First-principles data

Calculations on Hf<sub>4</sub>BSe<sub>5</sub> (C2/m) with r²SCAN yield a 450 nm reflectance of 37 %, a 550 nm reflectance of 37 %, a 633 nm reflectance of 39 % and a 650 nm reflectance of 40 %. Calculations on Zr<sub>2</sub>InS<sub>4</sub> (P2/m) with r2SCAN+rVV10 yield a 450 nm reflectance of 38 %, a 550 nm reflectance of 29 %, a 633 nm reflectance of 25 % and a 650 nm reflectance of 25 %. With r²SCAN, we obtain for Ni<sub>2</sub>YB<sub>2</sub>C (I4/mmm) a 450 nm reflectance of 53 %, a 550 nm reflectance of 49 %, a 633 nm reflectance of 52 % and a 650 nm reflectance of 52 %. With r²SCAN, we obtain for PtZr<sub>2</sub> (Pnma) a 450 nm reflectance of 47 %, a 550 nm reflectance of 49 %, a 633 nm reflectance of 52 % and a 650 nm reflectance of 52 %. Calculations on La3Pt7B2 (R-3m) with r²SCAN yield a 450 nm reflectance of 45 %, a 550 nm reflectance of 51 %, a 633 nm reflectance of 57 % and a 650 nm reflectance of 58 %. With r²SCAN, we obtain for Al<sub>4</sub>PtGe (P4/mmm) a 450 nm reflectance of 57 %, a 550 nm reflectance of 49 %, a 633 nm reflectance of 40 % and a 650 nm reflectance of 38 %. Calculations on Bi<sub>2</sub>Zr<sub>3</sub>HfAs<sub>2</sub> (P3m1) with r²SCAN yield a 450 nm reflectance of 50 %, a 550 nm reflectance of 45 %, a 633 nm reflectance of 46 % and a 650 nm reflectance of 46 %. Calculations on La3Ag4Si4 (Immm) with r²SCAN yield a 450 nm reflectance of 51 %, a 550 nm reflectance of 49 %, a 633 nm reflectance of 46 % and a 650 nm reflectance of 46 %. Calculations on Y3Rh2PdSn3 (P-62m) with r²SCAN yield a 450 nm reflectance of 43 %, a 550 nm reflectance of 50 %, a 633 nm reflectance of 53 % and a 650 nm reflectance of 53 %. With r²SCAN, we obtain for ZnAg<sub>2</sub>Mg<sub>6</sub> (P-3m1) a 450 nm reflectance of 82 %, a 550 nm reflectance of 84 %, a 633 nm reflectance of 83 % and a 650 nm reflectance of 82 %. Calculations on CaMg2Al9 (R-3m) with r²SCAN yield a 450 nm reflectance of 78 %, a 550 nm reflectance of 79 %, a 633 nm reflectance of 78 % and a 650 nm reflectance of 78 %. Calculations on Zn<sub>5</sub>Ba<sub>3</sub> (P6<sub>3</sub>/mmc) with r²SCAN yield a 450 nm reflectance of 42 %, a 550 nm reflectance of 55 %, a 633 nm reflectance of 63 % and a 650 nm reflectance of 65 %. Calculations on InMg<sub>5</sub> (Cmmm) with r²SCAN yield a 450 nm reflectance of 87 %, a 550 nm reflectance of 86 %, a 633 nm reflectance of 87 % and a 650 nm reflectance of 87 %. Calculations on ZnRhLa (P-62m) with r²SCAN yield a 450 nm reflectance of 53 %, a 550 nm reflectance of 58 %, a 633 nm reflectance of 53 % and a 650 nm reflectance of 54 %. Calculations on HfZrPd3 (C2/m) with r²SCAN yield a 450 nm reflectance of 41 %, a 550 nm reflectance of 39 %, a 633 nm reflectance of 43 % and a 650 nm reflectance of 43 %. Calculations on GaZn<sub>8</sub>Pt<sub>6</sub> (R-3) with r²SCAN yield a 450 nm reflectance of 59 %, a 550 nm reflectance of 54 %, a 633 nm reflectance of 65 % and a 650 nm reflectance of 69 %. With r²SCAN, we obtain for InRu<sub>4</sub>Sb<sub>12</sub> (Im-3) a 450 nm reflectance of 55 %, a 550 nm reflectance of 49 %, a 633 nm reflectance of 47 % and a 650 nm reflectance of 47 %. With r²SCAN, we obtain for RhIrIn2 (P4/mmm) a 450 nm reflectance of 41 %, a 550 nm reflectance of 47 %, a 633 nm reflectance of 50 % and a 650 nm reflectance of 51 %. Calculations on Sn<sub>4</sub>Ga<sub>4</sub>In<sub>3</sub> (Amm2) with r²SCAN yield a 450 nm reflectance of 88 %, a 550 nm reflectance of 88 %, a 633 nm reflectance of 88 % and a 650 nm reflectance of 88 %. With r²SCAN, we obtain for Y3Pt4Ge4 (Immm) a 450 nm reflectance of 46 %, a 550 nm reflectance of 48 %, a 633 nm reflectance of 49 % and a 650 nm reflectance of 48 %. With r²SCAN, we obtain for ZnScY (I4mm) a 450 nm reflectance of 49 %, a 550 nm reflectance of 51 %, a 633 nm reflectance of 50 % and a 650 nm reflectance of 50 %. Calculations on Sn<sub>3</sub>InPt<sub>4</sub>Sr<sub>2</sub> (P-4m2) with r²SCAN yield a 450 nm reflectance of 51 %, a 550 nm reflectance of 65 %, a 633 nm reflectance of 59 % and a 650 nm reflectance of 59 %. With r²SCAN, we obtain for ZrPd5In4 (P4/mmm) a 450 nm reflectance of 43 %, a 550 nm reflectance of 50 %, a 633 nm reflectance of 60 % and a 650 nm reflectance of 61 %. Calculations on In<sub>2</sub>Zn<sub>2</sub>YLa (P-3m1) with r²SCAN yield a 450 nm reflectance of 41 %, a 550 nm reflectance of 49 %, a 633 nm reflectance of 52 % and a 650 nm reflectance of 51 %.